DFT results

We ran LDA on r2SCAN+rVV10 geometries on a free-standing (001) film of 6 cation layers cut from monoclinic (P21/c) Hf0.5Zr0.5O2 (Hf and Zr in alternate planes, 2×1 cell, bare, doped with 1 Ce for Hf per 53 Å² cell, dopants in the second cation layer at the face with the lower vacuum level before doping) (remark: the same calculation in r2SCAN+rVV10 missed its lab check) and found that its Ce dopant segregation energy referenced to the mid-film position, negative for favorable segregation is -0.049 eV per Ce.